First-principles data

According to a search for hops corrected in HSE06 (with a learned potential, which alone relaxed some or all structures), SnMnLi2O4 in P4_1 (ion: Li, by: vacancy, directions: 3) (remark: here with no correction for the supercell's size) has an activation energy for lithium migration in all three dimensions by the vacancy mechanism, calculated with HSE06 of 0.22 eV.